[PBE0-D3(BJ)/SMD//B3LYP-D4] the aqueous cleavage of the Ge-O bond of Ge(OH)3-OH by H2O2 (keeping its O-O bond), 3 further explicit waters, etchant at 1 mol/L, associative path (remark: this method missed its lab check): Gibbs free energy of the reactant complex relative to the separated reactants at 25 °C = 16.0 kJ mol⁻¹, Int3 adduct free energy vs. free reactants (25 °C) = 41.8 kJ mol⁻¹
[LC-ωPBE-D3(BJ)/SMD//B3LYP-D4] Si–H bond cleavage by water, assisted by aqueous H3PO4, in Si(SiH3)2(OH)-H (a cluster model of Si), explicit solvation by 3 further H2O, 1 mol dm⁻³ etchant, by an associative mechanism (remark: this method missed its lab check): Gibbs free energy of the reactant complex relative to the separated reactants at 25 °C = 12.9 kJ mol⁻¹, G(TS1) − ΣG(isolated reactants) at 25 °C (Si–O bond formation and 2 H transfers) = 97.1 kJ mol⁻¹, relative free energy ΔG of the adduct IM1 at 25 °C (separated reactants taken as zero) = 89.4 kJ mol⁻¹, ΔG of the second intermediate vs. separated reactants (adduct, 25 °C) = 104.0 kJ mol⁻¹, free energy of the third TS referenced to infinitely separated reactants (Si–H breaks and H transfer) at 25 °C = 106.1 kJ mol⁻¹, G_rel of the product complex (25 °C, reference: infinitely separated reactants) = -50.8 kJ mol⁻¹
[LC-ωPBE-D3(BJ)/SMD//B3LYP-D4] the aqueous oxidation of the Si-Si bond of SiH(SiH3)2-SiH3 (a cluster model of silicon) by H2O2, 1 further explicit water, etchant at 1 mol/L, multistep oxidation (remark: this method missed its lab check): Gibbs free energy of the reactant complex relative to the separated reactants at 25 °C = 28.2 kJ mol⁻¹, ΔG‡(TS1) vs. separated reactants (Si–O formation, 25 °C) = 147.5 kJ mol⁻¹, Gibbs free energy of the intermediate (bond intact) relative to the separated reactants at 25 °C = 141.5 kJ mol⁻¹, TS2 free energy at 25 °C referenced to infinitely separated reactants (Si-O bond making, Si-Si and O-O bond breaking) = 149.5 kJ mol⁻¹, G_rel of the product complex (25 °C, reference: infinitely separated reactants) = -445.0 kJ mol⁻¹
[ωB97M-V/C-PCM//B3LYP-D4] Ti-N bond-breaking reaction in wet etching of an oxidized titanium nitride surface (modeled as the cluster Ti(OH)3-NHTi(OH)3) by aqueous OH⁻, microsolvated by 3 additional H2O, c(etchant) = 1 mol/L, bond hydrolysis (remark: this method missed its lab check; includes the metal's uptake of water; the metal may hold too few waters; forms with a further bridge, which can be much lower, were left out): Gibbs free energy of the reactant complex relative to the separated reactants at 25 °C = -82.8 kJ mol⁻¹, G_rel of the product complex (25 °C, reference: infinitely separated reactants) = -131.6 kJ mol⁻¹
[ωB97M-V/SMD//B3LYP-D4] Si–H bond-breaking reaction of SiH2(OH)-H with water in the aqueous phase, associative route in pure H₂O, 3 explicit waters in addition to the reactants (remark: this method missed its lab check): Gibbs free energy of the reactant complex relative to the separated reactants at 25 °C = 11.8 kJ mol⁻¹, ΔG of the adduct intermediate with respect to the separate reactants at 25 °C = 94.8 kJ mol⁻¹, free energy of the Si–H cleavage/H-transfer transition state TS2 at 25 °C relative to the reactants at infinite separation = 108.4 kJ mol⁻¹, G_rel of the product complex (25 °C, reference: infinitely separated reactants) = -73.5 kJ mol⁻¹
[PBE0-D3(BJ)/SMD//B3LYP-D4] H3O⁺-promoted hydrolysis of the Si–N bond of the Si3N4 model cluster SiF3-NHSi(OH)3 in water, explicit solvation by 3 further H2O, 1 mol dm⁻³ etchant, by an associative mechanism (remark: this method missed its lab check): Gibbs free energy of the reactant complex relative to the separated reactants at 25 °C = 27.5 kJ mol⁻¹, ΔG‡(TS1) vs. separated reactants (Si–O formation, 25 °C) = 53.5 kJ mol⁻¹, relative free energy ΔG of the adduct IM1 at 25 °C (separated reactants taken as zero) = 42.0 kJ mol⁻¹, Gibbs energy ΔG of transition state 2 (transfer of hydrogen) relative to the infinitely separated reactants at 25 °C = 52.1 kJ mol⁻¹, ΔG of the second intermediate vs. separated reactants (adduct, 25 °C) = 52.9 kJ mol⁻¹, ΔG(TS3, H transfer) vs. separated reactants at 25 °C = 49.7 kJ mol⁻¹
[LC-ωPBE-D3(BJ)/SMD//B3LYP-D4] HF-induced splitting of Zr(OH)F2-OZr(OH)3 (ZrO2 model cluster) at its Zr–O bond under aqueous conditions, extra explicit waters: 3, etchant: 1 M, path: new group binds to the metal first (remark: this method missed its lab check; includes the metal's uptake of water; the metal may hold too few waters; forms with a further bridge, which can be much lower, were left out): Gibbs free energy of the reactant complex relative to the separated reactants at 25 °C = -82.5 kJ mol⁻¹, G(TS1) − G(separated reactants) for Zr–F bond formation with H transfer at 25 °C = -62.8 kJ mol⁻¹, Gibbs free energy at 25 °C of intermediate Int1 (after the metal binds a new ligand other than water, before bond cleavage) referenced to the infinitely separated reactants = -135.4 kJ mol⁻¹, Gibbs energy ΔG of transition state 2 (transfer of hydrogen) relative to the infinitely separated reactants at 25 °C = -89.0 kJ mol⁻¹, ΔG(IM2) relative to isolated reactants (bond unbroken, new metal-bound group other than H₂O, T = 25 °C) = -140.7 kJ mol⁻¹, ΔG(TS3, Zr–O cleavage) vs. separated reactants at 25 °C = -85.7 kJ mol⁻¹
[r2SCAN-D4/SMD//B3LYP-D4] the aqueous cleavage of the Si-O bond of SiF3-OAl(OH)3⁻ (a cluster model of a silicate of Al) by HF2⁻, 3 further explicit waters, etchant at 1 mol/L, associative path (remark: this method missed its lab check; continuum solvation is poor at so high a charge; includes the metal's uptake of water; the metal may hold too few waters; forms with a further bridge, which can be much lower, were left out): Gibbs free energy of the reactant complex relative to the separated reactants at 25 °C = 9.8 kJ mol⁻¹, ΔG‡(TS1) vs. separated reactants (Si–F formation, 25 °C) = 23.6 kJ mol⁻¹, relative free energy ΔG of the adduct IM1 at 25 °C (separated reactants taken as zero) = -7.3 kJ mol⁻¹, ΔG(separated reactants → TS2) for Si–O bond formation with transfer of H at 25 °C = 16.2 kJ mol⁻¹, ΔG of the second intermediate vs. separated reactants (adduct, 25 °C) = -9.8 kJ mol⁻¹, ΔG(TS3, H transfer) vs. separated reactants at 25 °C = -4.7 kJ mol⁻¹